Simulation summary

## SrMg2Pb2 [I4/mmm]
DFT-HSE06 results
lowest q = 0 optical phonon frequency ν_opt (minus sign if imaginary): 41.03 1/cm

## Cd3Zn2Te5 [R3m], -1.5% strain applied along the [11-20] axis
Stillinger-Weber (force field) results
lowest q = 0 optical phonon frequency ν_opt (minus sign if imaginary): 29.24 1/cm

## MgIn2SnAs4 [I-42m], +0.5% (001) biaxial strain
DFT-PBEsol results
lowest q = 0 optical phonon frequency ν_opt (minus sign if imaginary): 53.60 1/cm

## Be3ZnSeTe3 [Pm], -2% (100) biaxial strain
DFT-r2SCAN results
lowest q = 0 optical phonon frequency ν_opt (minus sign if imaginary): 56.87 1/cm